Calculated properties

gas-phase abstraction reaction of F atoms with In(CH3)3 to give In(CH2)(CH3)2 and HF / transition-state theory with Eckart tunneling on r²SCAN-D4//ωB97X-D3(BJ) (remark: in ωB97M-V at 300 °C it's limited by collisions, so only an upper bound; overstated, as the saddle lies below the reactants; the pair may be trapped as a complex) / decadic logarithm of the reaction rate constant in cm³ per molecule per second at 100 °C in the high-pressure limit -9.3 / decadic logarithm of the reaction rate constant in cm³ per molecule per second at 200 °C in the high-pressure limit -9.2 / decadic logarithm of the reaction rate constant in cm³ per molecule per second at 300 °C in the high-pressure limit -9.2 / decadic logarithm of the reaction rate constant in cm³ per molecule per second at 400 °C in the high-pressure limit -9.1